DFT results

compound	symmetry	method	result
Au2Ag	No. 71	r²SCAN	states at the Fermi level per eV per atom of its element (Ag 4d) 0.048; states at the Fermi level per eV per atom of its element (Au 5d) 0.072
IrRbHCl6	No. 6	r²SCAN+rVV10 shifted to the HSE06 gap	refractive index at long wavelengths 2.04; electronic permittivity 4.15; refractive index at 589 nm 1.90; birefringence at long wavelengths 0.335; birefringence at 589 nm 0.413; onset of direct absorption at 1 per μm 1.79 eV
GeH2SI2	Cmc21	r²SCAN+rVV10	mean Bader basin volume (Ge) 19.2 Å³; mean Bader basin volume (H) 7.0 Å³; mean Bader basin volume (S) 25.6 Å³; mean Bader basin volume (I) 52.0 Å³
ordered BaGa2.5Al1.5	No. 115	r²SCAN	nearest neighbours (Ga–Al) 2.63 Å; nearest neighbours (Ga–Ga) 2.68 Å; nearest neighbours (Al–Al) 2.70 Å; nearest neighbours (Ba–Ga) 3.47 Å
PdNb2Se6	No. 12	r²SCAN+rVV10	unscreened plasma energy of free electrons 1.82 eV; least unscreened plasma energy over polarisations 0.44 eV; lowest plasmon 20.19 eV; sunlight absorbed by an opaque piece 61 %; daylight through a 10 nm film 36 %; width of hyperbolic range 0.00 eV
Bi2KCs2Cl9	No. 150	r²SCAN+rVV10	mean Bader charge (Cs) 0.88 e; mean Bader charge (K) 0.90 e; mean Bader charge (Bi) 1.71 e; mean Bader charge (Cl) -0.68 e
Sc9HfAl2	P4/mmm	r²SCAN	volume 22.6 Å³ per atom
PtPS	No. 198	r²SCAN	field gradient Vzz (P) 5.70 ×10²¹ V/m²; field gradient's asymmetry (P) 0.00; field gradient Vzz (S) 6.78 ×10²¹ V/m²; field gradient's asymmetry (S) 0.00; quadrupole coupling size (S) 11.4 MHz; highest NQR line (S) 5.69 MHz
Li4SiO4	No. 63	r²SCAN with spin–orbit coupling	valence spin splitting 0.00 meV; valence spin splitting coefficient α 0.00 eV Å; conduction spin splitting 0.00 meV; conduction spin splitting coefficient α 0.00 eV Å
NpPtBaO6	No. 149	r²SCAN	volume 16.4 Å³ per atom
C18H12Cl2N2O	No. 2	r²SCAN+rVV10	mean Bader charge (C) 0.12 e; mean Bader charge (H) 0.09 e; mean Bader charge (O) -1.19 e; mean Bader charge (N) -0.81 e; mean Bader charge (Cl) -0.24 e
ZnPd3Hf2	No. 99	r²SCAN	states at the Fermi level per eV per atom of its element (Hf 5d) 0.59; states at the Fermi level per eV per atom of its element (Pd 4d) 0.11; states at the Fermi level per eV per atom of its element (Zn 3d) 0.007
CrWVTi	No. 216	r²SCAN	bulk modulus 185 GPa
Ga2InRbCl8	No. 147	r²SCAN+rVV10	mean Bader charge (Rb) 0.90 e; mean Bader charge (In) 0.84 e; mean Bader charge (Ga) 1.64 e; mean Bader charge (Cl) -0.63 e
ordered CuI0.5Br0.25Cl0.25	No. 121	r²SCAN with spin–orbit coupling	valence split off energy 0.18 eV; valence spin splitting 0.00 meV; valence spin splitting coefficient α 0.07 eV Å; conduction spin splitting 0.00 meV
VCsF4	No. 13	r²SCAN+U	energy above hull 0.0 meV/atom; density 4.35 g/cm³